Computed values

## ordered Ta<sub>0.5</sub>Nb<sub>0.5</sub>Pd<sub>3</sub> (P2<sub>1</sub>/m), under 8 GPa
PET-MAD-S 1.6 (machine-learned potential) results
mean atomic volume: 14.7 A^3/atom